When the reaction MoCl5 → MoCl4* + Cl* at a full inhibitor layer of acetic acid (bound by AcOH + OH* → C2H3O2* + H2O; 4.5 per nm²), less one molecule per cell, on hydroxylated (-111) surface of monoclinic ZrO$_{2}$, with 4.5 bridging OH groups per nm² (1.33 nm² cell) is calculated with r2SCAN+rVV10 (remark: not checked against measurements; a higher saddle may lie on the way; an unconfirmed saddle), the transition-state energy relative to the separated reactants is -0.34 eV, the energy barrier with respect to the adsorbed state is 0.65 eV and the TS energy on the inhibited surface relative to that on the uninhibited surface, each at its best site is 2.60 eV. We ran transition-state theory on rev-vdW-DF2//r2SCAN+rVV10 on pyridine adsorbed on Cu(111) (clean surface) (0.88 nm² cell, gas at 10 Pa) (remark: this method missed its lab check on desorption) and found that its log10 of the equilibrium fractional coverage by the intact molecule at 250 °C, ignoring reactions is -5.6. We ran HSE06 on an arsenic interstitial defect in α-GeTe [R3m] (remark: a lower state may be missing; a charge may not be stable; this method missed its lab check) and found that its highest stable defect charge state is 1 e. We ran HSE06 on substitutional iridium in alpha-Ge (net spin 1 μB at charge 0 and 0 μB at charge -1) (remark: the spin is unsure; such values missed their lab check) and found that its relaxation energy in charge state 0, from the equilibrium geometry of charge state -1 is 0.18 eV, its Huang–Rhys factor on the q = 0 potential energy surface, starting from the q = -1 structure is 17, its 1D effective phonon energy ħΩ, charge 0, 0/-1 CCD is 11 meV, its relaxation energy in charge state -1, from the equilibrium geometry of charge state 0 is 0.17 eV, its Huang–Rhys factor on the q = -1 potential energy surface, starting from the q = 0 structure is 16 and its 1D effective phonon energy ħΩ, charge -1, 0/-1 CCD is 11 meV. When the gas-phase reaction ZnF2 → ZnF + F is calculated with ωB97M-V//PBE0-D3(BJ), the bond dissociation energy at 298 K (as an enthalpy) is 498.6 kJ/mol, the Δ$_{r}$G (298 K, 1 bar) is 457 kJ/mol, the Δ$_{r}$G (500 K, 1 bar) is 429 kJ/mol and the Δ$_{r}$G (700 K, 1 bar) is 400 kJ/mol. When a Zn atom (bonded to 4 O; 3.83 Å from the defect) at an O vacancy holding two H (charge +2; as one H on metal and a hydroxyl; the missing O was bonded to 1 In, 1 Ga and 1 Zn; nearest metals Zn at 1.9 Å, Ga at 2.0 Å, In at 2.5 Å, Ga at 2.7 Å and Ga at 3.1 Å) in am-InGaZnO$_{4}$ is calculated with LAK on r2SCAN geometries (remark: such values missed their lab check; a learned potential made the glass), the ⁶⁷Zn C_Q is 21.2 MHz. When Cl substituting for Si at the metastable form of the coincidence interface of C54 TiSi2(001) with N-terminated wurtzite AlN(000-1) (substituting for Si 0.8 Å from the interface plane, one solute atom per 0.79 nm², matched at 4:9 surface cells, rotated by 0.1°, AlN strained by 2.5% and 1.9%, with a the shortest axis and c the longest) is calculated with r²SCAN (remark: not checked against measurements; an idealized interface, with no sites tried inside the AlN; the clean interface may be only metastable), the energy change on moving the solute from a substitutional site in bulk TiSi$_{2}$ to the segregation site is -1.26 eV. We ran PBEsol on the band of the W-O stretch of O bonded to W (mixed with the bend of OH bonded to two Hf; one mode per cell) at the reacting site after the step O-H* + WF6 → O-WF5* + HF on hydroxylated m-HfO$_{2}$(-111) surface (OH coverage: 2.3 nm⁻² terminal, 2.3 nm⁻² bridging) (1.3 nm² cell) (remark: the product may have lower forms) and found that its avg. bond length (stretching bonds) is 1.716 Å.